Calculated properties

- shorted FeCAP made of (111)-oriented Pca21 Hf$_{0.5}$Zr$_{0.5}$O$_2$ and Ru(0001) electrodes, 6 cation planes thick, ordered alloy, hcp Ru strained to fit the film, abrupt single-domain model, polarization counted from cubic fluorite, with V in place of all the outermost cations and 1/2 O added for each outermost cation at its top interface: RPBE on r²SCAN+rVV10 geometries (remark: not checked against measurements; sensitive to spin; such voltages were far off in lab checks, mostly with the wrong sign) built-in voltage (top electron barrier minus bottom, at zero displacement field) 0.30 V